chalcopyrite AgInTe2, Te-site S, 1 in every 16 substituted
functional: DFT (LDA)
remark: doubtful: it includes the strain energy of another functional's geometry
substitution energy: -0.68 eV